Ti_Ga with added H near the a-Al2O3/a-InGa3Zn2O8 interface, distance from interface 1 into the amorphous InGa3Zn2O8: 2.2 Å | r²SCAN (remark: one site in one model; shallow levels aren't counted) | stable charge q between the valence and conduction band edges of a-InGa3Zn2O8: 2 e
H_i point defect near the interface of a-HfO2 on a-InGa3Zn2O8, d = 6.0 Å from interface 2 into a-HfO2, bonding: 1 O (q = +1), 2 Hf (q = -1) | TASK (remark: one site in one model; shallow levels aren't counted) | stable charge q between the valence and conduction band edges of a-InGa3Zn2O8: 1 e